When PbSnBeSe3 in P21/m, monoclinic is calculated with SevenNet-0 (machine-learned potential), the Voigt–Reuss–Hill shear modulus is 14.55 GPa, the VRH Young's modulus is 37.07 GPa, the Poisson's ratio from the Hill-averaged bulk and shear moduli is 0.274, the isotropic aggregate VP is 2.852 km s⁻¹, the isotropic aggregate VS is 1.592 km s⁻¹ and the θD from elastic constants is 174.7 K.
When AlInCr2O8 in P-3m1 (on the lattice of ScInCr2O8) is calculated with PBEsol, the elastic constant C33 is 21.24 GPa, the elastic constant C44 is 7.39 GPa and the Poisson's ratio from the Hill-averaged bulk and shear moduli is 0.233.
We ran HSE06 on PdAgZnAl in F-43m, cubic (lattice parameters set to PdAgZnIn values) and found that its bulk modulus K is 67 GPa.
When SrLi2S2 in I41/amd, tetragonal is calculated with r2SCAN, the theoretical lowest direct band-gap energy E_dir is 3.544 eV.
We ran MACE-MPA-0 (machine-learned potential) on Rh8FeCo in Cmmm and found that its volume per atom is 14 Å^3/atom.
When Co7Ni3 in C2/m, monoclinic is calculated with PBEsol, the magnetization M is 1.3 μ_B/atom.
When Au2Ag6P in Immm, orthorhombic is calculated with r2SCAN+SOC (remark: doubtful: it includes the strain energy of another functional's geometry), the enthalpy of formation is 0.1 eV/atom.
When TiMnPt2 in P4/mmm, tetragonal is calculated with WC (remark: doubtful), the E_MAE (easy axis > 0) is 0.462 meV atom⁻¹ and the K_MCA (> 0 for an easy axis) is 5.171 MJ/m³.
We ran HSE06 on Cd2Sn2Se3Te in Amm2, orthorhombic (lattice parameters set to Pb2Sn2Se3Te values) and found that its theoretical electronic band gap is 0.0 eV.
We ran PBEsol on ZnS (zinc monosulfide) in P3m1, trigonal (pressurized to 4 GPa) and found that its min. optical phonon freq. at Γ (imag. as negative) is 12.66 cm⁻¹.
When PbGeTeO6 in P312, trigonal is calculated with PBEsol, the elastic constant C13 is 63.00 GPa, the elastic constant C33 is 122.2 GPa, the elastic constant C44 is 43.14 GPa, the Poisson's ratio from the Hill-averaged bulk and shear moduli is 0.301, the isotropic aggregate VP is 5.141 km s⁻¹ and the isotropic aggregate VS is 2.744 km s⁻¹.
When ZrTaW2C4 in C2/m, monoclinic (pressurized to 1.5 GPa) is calculated with PBEsol, the N(E) within ~0.2 eV of EF is 0.243 states/eV per atom.
We ran r2SCAN on InGaTi5Sb7 in R3m, rhombohedral and found that its volume per atom is 26 Å^3/atom.
We ran PET-OMat-S (machine-learned potential) on V3PdCu in I4mm, tetragonal and found that its enthalpy of formation is -0.1 eV/atom.
We ran HSE06 on Co4P4Se3S in R3, rhombohedral (lattice parameters set to Rh4P4Se3S values) and found that its theoretical lowest direct band-gap energy E_dir is 2.014 eV and its hole eff. mass (directional harmonic avg.) is 0.336 m₀.
We ran PET-OMAD-S+D3(BJ) (machine-learned potential) on Hf2SnSSe5 in P3m1 (-1% biaxial strain in the (0001) plane) and found that its E_strain is 1.970 meV atom⁻¹ and its average in-plane stress (tensile positive) is -1.413 GPa.
We ran r2SCAN on Cs4PtO4 in C2/m and found that its volume per atom is 24 Å^3/atom.
We ran r2SCAN on Nb2MoSi2 in P4/mbm and found that its volume per atom is 15 Å^3/atom.
We ran PBEsol on A15 V3Pd in Pm-3n (+2.4% shear strain between [110] and [001]) and found that its N(E) within ~0.2 eV of EF is 1.596 states/eV per atom, its E_strain is 1.530 meV atom⁻¹ and its shear stress component is 1.592 GPa.
We ran LAK on Hf3S4SeTe in P3m1, trigonal (-0.8% isotropic strain within the (0001) plane) and found that its N(E) within ~0.2 eV of EF is 0.185 states/eV per atom.
We ran r2SCAN on Ba2Fe2OSe2Br2 in I4/mmm, tetragonal and found that its N(E) within ~0.2 eV of EF is 0.182 states/eV per atom, its DOS spin polarization near EF is -29.13 % and its largest local magnetic moment (spin contribution) is 3.511 Bohr magnetons.
When VMo2 in P21/m, monoclinic is calculated with RPA@r2SCAN, the enthalpy of formation is -0.1 eV/atom.
We ran LDA on TiSn3S7Te in P3m1, trigonal (remark: doubtful: the average over energy may be far from the value at the Fermi level itself, and can even change the other way) and found that its N(E) within ~0.4 eV of EF is 0.298 states/eV per atom.
When orthorhombic GeS in Pnma (+1.8% shear strain between [010] and [001]) is calculated with HSE06, the theoretical electronic band gap is 1.7 eV. In the lab, unstrained GeS (orthorhombic, Pnma) shows a band gap of 1.65 eV (direct).